r2SCAN+rVV10 gives a cubic AlP(110)/rhombohedral Y₆WO₁₂(112̄0) junction, fit 4 a W_sep of 0.977 J m-2, a minimum interfacial distance of 1.76 Å and an interface dipole Δ of 2.09 eV.